Simulation summary

At the DFT (r2SCAN) level, silicon contacted by amorphous Ni0.50Si0.50 (sample 3) with C in place of Si at site 1 of plane 1 (4 neighboring Si atoms) shows a volume expansion caused by the dopant of -17.7 Å3, a remaining energy difference once the dopant is removed of 0.00025 eV and a magnitude of the residual volume change after removing the dopant of 0.065 Å3.

According to BEEF-vdW (Quantum ESPRESSO, free layers: 2, k points: 12, layers: 4), oxygen on a monolayer of Sc on Sc on Zr(0001) has an adsorption energy ΔE_O at θ = 1/4 ML of -6.23 eV.

According to HSE06 with spin–orbit coupling, silicon contacted by amorphous Pt0.50Si0.50 (sample 1) with Se in place of Si at site 1 of plane 2 (4 neighboring Si atoms) has a segregation energy with respect to a bulk site of -1.67 eV and a shift in the Schottky barrier for electrons of -0.908 eV.

At the r2SCAN (our DFT code, on a learned potential's structure, mesh ang: 28, transmission mesh ang: 130) level, a (10-11) grain boundary in Ru with its roomy atom taken out and its tight atom taken out shows an area-specific resistance (ASR) of 0.267 fΩ m².